Calculated properties

crystal	symmetry	system	functional	result
Ge3C	R-3m, No. 166	ε_biax = +0.8% in the (0001) plane	MACE-MPA-0 (machine-learned potential)	strain-induced change in total energy 0.756 meV/atom; mean in-plane stress (negative in compression) 0.887 GPa
LaBrClI	Pm	+3.38% shear strain between [100] and [010]	DFT (r2SCAN)	strain-induced change in total energy 2.440 meV/atom; shear stress τ 0.714 GPa